DFT results

CaAl2O4 (space group P21), compare: structure by PBEsol against the same structure relaxed again -> ΔE (PBEsol) with respect to the trial's reported lower-lying structure 47 meV atom⁻¹